Simulation summary

Compound & Space group & Case & Theory & Calculated Eg (direct) [eV] \\
\hline
Pd3P2S8 & P-3m1 & structure from r2SCAN with the rVV10 vdW correction & LC-ωPBE & 7.82 \\